DFT results

r²SCAN predicts that an O atom (bonded to 2 In and 2 Ga; 2.91 Å from the defect) at an O vacancy holding one H (charge +1; as H on metal; the missing O was bonded to 2 In and 2 Ga; nearest metals Ga at 1.8 Å, Ga at 2.2 Å, In at 2.3 Å, In at 2.7 Å and Ga at 3.5 Å) in amorphous InGaO_x (In/Ga = 1/2) (remark: not checked against measurements; a learned potential made the glass; includes a lasting rearrangement of the glass; without the cell's charged background, about 0.2 eV higher per unit of positive charge; with the core hole its sign may differ) has an O 1s XPS binding energy shift (initial-state approximation) referenced to the mean of all O sites in the defect-free film of 0.13 eV and a ΔEB(O 1s, initial state) with respect to the same site in the defect-free cell of -0.04 eV.

r²SCAN gives an In atom (bonded to 5 O; 3.00 Å from the defect) at an O vacancy (charge 0; the missing O was bonded to 3 In and 1 Zn; nearest metals In at 1.7 Å, Zn at 1.8 Å, In at 2.2 Å, In at 3.0 Å and In at 3.3 Å) in amorphous In-Zn oxide (In:Zn = 2:1) (remark: not checked against measurements; a learned potential made the glass; it may ionize in a larger cell; with the core hole its sign may differ) an In 1s XPS binding energy shift (initial-state approximation) referenced to the mean of all In sites in the defect-free film of 0.24 eV and a ΔEB(In 1s, initial state) with respect to the same site in the defect-free cell of 0.36 eV.

DD-RSH-CAM gives Mo_Al in Al5Y3O12 garnet (lattice site of multiplicity 16 and Wyckoff letter a, bonded to 6 O, bond lengths averaging 1.92 Å) (remark: this charge state isn't settled) a minimum Mo–O interatomic distance in charge state +3 of 1.88 angstrom, a Mo dopant offset from the lattice site at q = +3 of 0.00 angstrom, a minimum Mo–O interatomic distance in charge state +2 of 1.93 angstrom, a Mo dopant offset from the lattice site at q = +2 of 0.00 angstrom, a minimum Mo–O interatomic distance in charge state +1 of 1.99 angstrom and a Mo dopant offset from the lattice site at q = +1 of 0.00 angstrom.

RPBE//rev-vdW-DF2 predicts that Mo((CH3)3CN)2N adsorbed on Mo/N-terminated β-Mo2N(001) (remark: the same calculation in rev-vdW-DF2 missed its lab check; the program warned about an electronic state) has a reaction energy to form it from solid molybdenum and gaseous CH4, NH3 and H2 of 7.57 eV.

harmonic transition-state theory on RPBE//rev-vdW-DF2 gives the ring-opening step cyclo[CH(O)CHCHCHCH]* -> CHCHCHCH(CH)O* on the Mo(111) surface a base-10 logarithm of the forward reaction rate constant in s⁻¹ at 200 °C of 1.7, a base-10 logarithm of the forward reaction rate constant in s⁻¹ at 300 °C of 3.7, a base-10 logarithm of the forward reaction rate constant in s⁻¹ at 400 °C of 5.1 and a lg(k_rev/s⁻¹) at 300 °C of 4.4.

HSE06-D3(BJ)//r2SCAN+rVV10 gives the reaction H* + H* → H2(g) (recombinative desorption) at the two atoms of one dimer (Si-H and Si-H) on Si0.25Ge0.75(001)-2×1:H (surface cell area 2.51 nm²) (remark: r2SCAN+rVV10 missed its lab check on barriers; one random arrangement of the alloy) a forward activation energy of 2.61 eV and a reverse reaction barrier relative to the adsorbed product state of 0.55 eV.

scalar-relativistic CCSD(T) predicts that an isolated system of one neutral aluminum atom and one neutral iron atom (zero of energy at infinitely separated atoms, lowest electronic state obtained) (remark: not checked against measurements) has an interaction energy at a separation of 0.15 Å of 11428.8 eV, an interaction energy at a separation of 0.2 Å of 6528.7 eV, an interaction energy at a separation of 0.25 Å of 4157.2 eV, an interaction energy at a separation of 0.3 Å of 2762.9 eV, an interaction energy at a separation of 0.35 Å of 1859.7 eV and an interaction energy at a separation of 0.4 Å of 1292.1 eV.

r2SCAN+rVV10 gives the band of the C-C stretch of CH bonded to two C (the higher in wavenumber of 2 such; one mode per cell) at the reacting site after the step O-H* + Hf(MeCp)2Me(OMe) → O-Hf(MeCp)2(OMe)* + CH4 on hydroxylated α-Al2O3(0001), with 15.3 bridging OH per nm² (1.4 nm² cell) (remark: not checked against measurements; the product may have lower forms) an infrared intensity per cell for polarization perpendicular to the surface of 0.1 km/mol.

r²SCAN predicts that an unsupported (100) film with a thickness of 0.72 nm, made of AlNi (space group Pm-3m, #221) (conduction along [010] at 300 K, ordered array of 6.1 fluorine adatoms per nm² on the upper face of 5 atomic layers ending in aluminum on both sides) (remark: not checked against measurements; for the clean film: a slightly lower magnetic state may exist) has a ballistic conductance relative to the clean film along the same crystal direction of 0.632.

HSEsol predicts that Li_Ga in monoclinic Ga2O3 (global-minimum configuration found for each charge state) (remark: its two charges lie on unlike sites or axes; not checked against measurements) has a (-/2-) CTL above the VBM of 1.56 eV, a pressure coefficient of the (-1/-2) transition level relative to the valence band maximum of 11 meV/GPa and a d[EC − ε(-1/-2)]/dP of 34 meV/GPa.

rev-vdW-DF2 predicts that N–O bond cleavage in adsorbed NO, leaving N* and O*, on NbSi2(10-12) with Si termination (remark: this method missed its lab check; the surface itself rearranges) has a barrier height from the adsorbed reactant to the transition state of 0.39 eV.

ωB97X-D3(BJ) predicts that gaseous TaMeCl⁺ (triplet, cation of: chloro(methyl)tantalum) has a ZPE correction of 0.954 eV, a harmonic wavenumber of the lowest-frequency vibration of 128 cm-1 and a harmonic wavenumber of the highest-frequency mode of 3156 cm-1.

r²SCAN predicts that Pt on Ge's site in diamond-cubic Ge (space group Fd-3m) (net spin 1 μB at charge +1 and 0 μB at charge 0) (remark: the spin is unsure; such values missed their lab check) has a FWHM at 0 K of the luminescence from electron capture by a centre of charge +1 of 0.01 eV.

rev-vdW-DF2//r2SCAN+rVV10 gives the reaction OH* + FC6H4NH2 → C6H5FN* + H2O on methylated amorphous SiO2 (a model of SiOCH), with 2.8 Si-CH3 and 1.4 OH per nm² (1.45 nm² cell) (remark: r2SCAN+rVV10 missed its lab check on barriers; one patch of a glass that a learned potential made; the slab may have a lower form) an activation energy from the adsorbed state of 1.81 eV and an apparent barrier (transition state vs. separated reactants) of 0.90 eV.

PBE0-D3(BJ) predicts that the gas-phase reaction CH3N(CH3)CH2CH2NCH2 → CH3N(CH3)CH2CH2 + CH2N (remark: not checked against measurements) has a reaction enthalpy ΔrH at T = 298 K of 294.1 kJ mol⁻¹ and a ΔS at 298 K and 1 bar of 187 J/(mol K).

GGA-PBEsol gives a 3-atom Au cluster on monolayer 1T-HfS2 (lowest form found, unreacted with the surface) (remark: the same calculation in r2SCAN+rVV10 missed its lab check) a ΔE per atom relative to bulk metal of 1.41 eV and an energy released per atom on forming the adsorbed cluster from free gas-phase atoms (positive if exothermic) of 2.32 eV.